Computed values

| formula | space group | case | method | remark | common logarithm of the equilibrium Cl-to-host atom ratio in solid solution at 100 °C | common logarithm of the equilibrium Cl-to-host atom ratio in solid solution at 400 °C | common logarithm of the equilibrium Cl-to-host atom ratio in solid solution at 800 °C |
|---|---|---|---|---|---|---|---|
| Hf | P63/mmc | chlorine interstitial defect, in equilibrium with Cl2 at 1 bar, compound phases excluded | PBEsol on rescaled r2SCAN geometries | not checked against measurements; beyond the dilute limit, so only a formal value | 4.5 | 0.3 | -1.6 |
| Ag | Fm-3m | chlorine interstitial defect, in equilibrium with Cl2 at 1 bar, compound phases excluded | r²SCAN | not checked against measurements | -32.4 | -19.9 | -14.1 |